At the RPBE//rev-vdW-DF2 level, the surface step (CH3)2NNH2* → N(CH3)2* + NH2* on Rh (111) precovered by 1.9 (Cp) per nm² (simulation cell of 1.57 nm² in the surface plane) (remark: any barrier to entering the layer is left out) shows an energy of the transition state relative to the gas-phase reactant of 0.54 eV.

According to binary-encounter-Bethe (BEB) theory on G0W0 levels//ωB97X-D3(BJ), gaseous Hf(OMe)3(SMe) (name: (methanethiolato)trimethoxohafnium) (remark: not checked against measurements) has a peak total electron-impact ionization cross section of 26.6 Å² and an electron energy at the peak of the ionization cross section of 75 eV.

At the r²SCAN on HSE06 geometries level, a Zn-for-Al substitution paired with a Zn-for-Al substitution in w-aluminium nitride (charge 0, spin 1, about Cs symmetry, nucleus: Zn with 4 N at 1.94 to 2.30 Å, part of the defect, 1.98 Å from the atom with the most spin) (remark: sensitive to the k-mesh; the isotropic part lacks core polarization) shows an isotropic ⁶⁷Zn hyperfine coupling a of -25.5 MHz and an axial ⁶⁷Zn hyperfine coupling b (A∥ = a + 2b) of 3.98 MHz.

According to HSE06 on r²SCAN geometries, an O atom (bonded to 2 Ga and 1 Zn; 3.76 Å from the defect) at an O vacancy with one H 3.9 Å away (charge -1; as H on metal; the missing O was bonded to 2 Ga and 1 Zn; the metals nearest to the vacant site are Ga at 1.3 Å, Ga at 2.1 Å, In at 2.1 Å, Ga at 3.3 Å and Ga at 3.4 Å) in amorphous In-Ga-Zn oxide (In:Ga:Zn = 1:2:1) (remark: such values missed their lab check; a learned potential made the glass; metals trap two of the electrons, and in HSE06 such forms are almost never as stable as charge +1) has a quadrupole coupling C_Q of ¹⁷O of 5.12 MHz.